Calculated properties

the reaction BH3* + Cl* → BH2* + HCl* on Ir(111) by optB88-vdW//rev-vdW-DF2 (remark: not checked against measurements) => reaction energy (each species adsorbed separately) 1.11 eV
cleavage of hydrogen from surface-bound SiH2F2, with SiHF2 and H both staying adsorbed, on NiSi2(111) terminated by silicon by rev-vdW-DF2 (remark: not checked against measurements) => reaction energy (each species adsorbed separately) -0.63 eV
unpassivated clean GaN(10-10) surface, reaction Be (adatom) + Ga (top layer) → Be (top layer) + Ga (adatom) (an adatom's exchange into the top layer), 1.32 nm² surface cell by ωB97M-V//r²SCAN+rVV10 (remark: not checked against measurements) => reaction energy -2.09 eV
amorphous HfO2 with 6.7 OH per nm², carrying the product of O-H* + RuCp2 → O-Ru(C5H5)* + CpH, reaction Ru(C5H5)* + H2 → RuH* + CpH, 1.19 nm² supercell by optB88-vdW//r²SCAN+rVV10 (remark: not checked against measurements; a structure isn't fully relaxed; one patch of a glass that a learned potential made; the reference surface relaxed to a lower form) => reaction energy (from the separated reactants to the separated products) 3.42 eV